Computed values

When the (N_i–H_i) defect complex in monoclinic HfO2 in No. 14 (net spin 1 μB at charge -1 and 0 μB at charge -2, in a metastable form at charge -2) is calculated with DFT (r2SCAN) (remark: one charge is never the lowest (negative U); the same atoms are lower as another defect; such barriers missed their lab check, and real ones can be far lower), the classical electron capture barrier at charge -1 from the configuration coordinate diagram is 0.11 eV and the activation barrier for capture of an electron at charge -1, Marcus model is 0.14 eV.